Simulation summary

Compound  Symmetry  Case  Functional  Remark  Top optical phonon [cm-1]
Pb₂NH  #164  -  PET-MAD-S 1.6 (machine-learned potential)  without LO-TO splitting  542
PtPd₂Sc₃  #123  -  MACE-MPA-0 (machine-learned potential)  without LO-TO splitting  215
Li2Ga2S3Se  C2  +6.75% shear strain between [001] and [010]  DFT-PBEsol  without LO-TO splitting  381
LaHg3Al  I4mm  -0.5% biaxial strain in the (001) plane  DFT-r2SCAN  without LO-TO splitting  296
Ga₇InSb₈  #160  -  DFT-PBEsol  without LO-TO splitting  219
Cd₄MgSeTe₄  #160  -  DFT-r2SCAN  without LO-TO splitting  268
HgF2  Pnma  -  DFT-r2SCAN  without LO-TO splitting  384
Li₃H₃I₂ClBr₃  #8  (001) in-plane biaxial strain of +0.5%  DFT-r2SCAN  without LO-TO splitting  2749